DFT results

[GFN1-xTB (tight binding)] ordered Si₃.₅Ge₀.₅C₃ (R3m, no. 160), at 8 GPa: average volume per atom = 12.0 Å³/atom
[vdW-DF-cx] MgSnO₂ (P4mm, no. 99): average volume per atom = 17.3 Å³/atom
[RPBE+D3] ordered In₀.₅Ga₀.₅Sb (P3m1, no. 156): average volume per atom = 32.6 Å³/atom
[PBEsol] FePt3Ni2 (P2/m): average volume per atom = 13.0 Å³/atom
[PBE] Mg₂CuGeO₄ (Cm, no. 8): average volume per atom = 10.7 Å³/atom
[PBE] TiTaGe₄ (F222, no. 22), +0.5% biaxial strain in the (100) plane: average volume per atom = 16.4 Å³/atom
[PET-OMAD-S (machine-learned potential)] GeMoCSn (Pmm2, no. 25): average volume per atom = 18.7 Å³/atom
[GFN1-xTB (tight binding)] SiGe7 (P3m1): average volume per atom = 24.0 Å³/atom